[HSE06 (relaxed in HSE06)] O interstitial in low-density amorphous InGaZnO₄ (5.53 g/cm³), site with a peroxide configuration at q = 0, O–Ga = 1.99 Å and O–Zn = 2.10, 2.43 Å on one O, O–Zn = 1.98, 2.01 Å on the other (remark: a learned potential made the glass; not checked against measurements, and a related check on crystals missed; the RPA puts such levels lower in energy; one site in one model): (0/2-) defect level below the bottom of the conduction band = 1.03 eV